Simulation summary

Task: estimate the revPBE result for Li2B4O7 in I41cd, tetragonal.
Answer: formation energy -2.30 eV per atom
In the lab, it shows a formation enthalpy of -804 kcal/mol (298 K).